Computed values

Formula, Symmetry, Case, Method, Remark, Enthalpy of formation [eV/atom], experiment
Ge4SSe2Te, "Pm, No. 6", "freestanding sheet, 1L", LDA, doubtful: it includes the strain energy of another functional's geometry, -0.07, -
MgZnSe2, "Pmc21, No. 26", -, PBEsol+D3, doubtful: it includes the strain energy of another functional's geometry, -0.91, -
MgVO3, "Cmcm, No. 63", -, LDA, -, -2.69, -
CaRhSiN, "P4/nmm, No. 129", -, HSE, doubtful: it includes the strain energy of another functional's geometry, -1.15, -
ZrNi6Pt2, Immm, -, N12, doubtful: it includes the strain energy of another functional's geometry, -0.30, -
Co8SiGe3, "Pm, No. 6", -, GGA-PBEsol, -, -0.29, -
Sc6AlN7, "Immm, No. 71", -, BEEF-vdW, doubtful: it includes the strain energy of another functional's geometry, -1.74, -
PtAg3HgCu3, "Pmmm, No. 47", -, HSE, doubtful: it includes the strain energy of another functional's geometry, 0.02, -
HfTi4C5, "I4/mmm, No. 139", -, GGA-PBEsol, -, -0.90, -
MgCd3Hg4Se8, "C2, No. 5", -, r²SCAN, doubtful: it includes the strain energy of another functional's geometry, -0.54, -
SnGeO4, I41md, -, SevenNet-l3i5+D3(BJ) (machine-learned potential), -, -1.69, -
Ti4WRu3, "P4/mmm, No. 123", -, r²SCAN, -, -0.62, -
PbGe2F6, "C2/m, No. 12", -, OFR2, doubtful: it includes the strain energy of another functional's geometry, -2.11, -
Pb4Sb2O, I4mm, -, r²SCAN, -, -0.30, -
Ag6Ga4Al2Se5S7, P1, -, r²SCAN, -, -0.67, -
Nb3Al2C, P4132, -, LDA, doubtful: it includes the strain energy of another functional's geometry, -0.50, -
NaYTl2Cl6, "R-3, No. 148", -, r²SCAN, -, -1.98, -
Zr2Nb2BiSb, "Cmcm, No. 63", -, BEEF-vdW, doubtful: it includes the strain energy of another functional's geometry, -0.30, -
Fe8Co5Ni3, "P4mm, No. 99", -, HSE, -, -0.34, -
TaPtSe3Te, "Cm, No. 8", -, LDA, doubtful: it includes the strain energy of another functional's geometry, -0.46, -
Sn2PtS6, "C2/m, No. 12", "freestanding sheet, 1L", rVV10, -, -0.42, -
ZrRu, "Cmcm, No. 63", -, PET-OMAD-S (machine-learned potential), -, -0.51, ZrRu (Pm-3m): formation enthalpy -150 kJ/mol (calorimetry)
Cr4AgZnTe5Se3, "Cm, No. 8", -, r2SCAN+rVV10, doubtful: it includes the strain energy of another functional's geometry, -0.52, -
Zn4C4PN7, "P1, No. 1", -, PET-OMAD-S (machine-learned potential), -, -0.01, -